Calculated properties

compound; space group; functional; average Bader volume per Ba atom [Å^3]; average Bader volume per La atom [Å^3]; average Bader volume per Co atom [Å^3]; average Bader volume per W atom [Å^3]; average Bader volume per O atom [Å^3]
rhombohedral W2CoLa2Ba2O12; R-3m, rhombohedral; r2SCAN+U; 21.8; 17.9; 8.4; 8.4; 12.5